First-principles data

Compound; Functional; Remark; Reaction energy (each species adsorbed separately) [eV]
CH3CH(a) → CH3C(a) + H(a) on the Si-terminated (110) face of Mo3Si; r2SCAN+rVV10//rev-vdW-DF2; not checked against measurements; 0.28